Calculations on the reaction P-O + HF → P-F + H-O of one molecule with one P-O bond in Si32P4O74 model of phosphosilicate glass with one phosphorus atom per eight silicon atoms (at one 1.55 Å bond picked as typical, with the attacked P bonded to 4 O, and the leaving O to 1 P and 1 Si at an angle of 147° to the bond) with r2SCAN+rVV10 (remark: the glass is a bond-switching model) yield a ΔZPE of the pre-reaction complex (vs. free molecule + bare glass) of 0.06 eV and a reaction-energy zero-point correction ΔZPE (free gas and pristine glass as reference) of 0.11 eV.

With transition-state theory on r2SCAN+rVV10, we obtain for the reaction Hf(NMe2)4 → Hf(NMe2)3* + NMe2* (Hf(NMe2)4 = tetrakis(dimethylamido)hafnium) at a full inhibitor layer of N,N-dimethylaniline (bound by PhNMe2 → C8H10N* + ½ H2; 1.9 per nm²) on bare Ru(0001) (1.57 nm² cell, gas at 10 Pa) (remark: not checked against measurements; from a constrained structure, not a true saddle; the inhibitors move aside, over an unknown barrier; the product can fall back, so it assumes a further step that takes 1 s; with estimated vibrations) a log10 of net reaction events per site per second at 150 °C, disregarding competing reactions of -19.4, a log10 of net reaction events per site per second at 250 °C, disregarding competing reactions of -19.0 and a log10 of net reaction events per site per second at 350 °C, disregarding competing reactions of -19.1.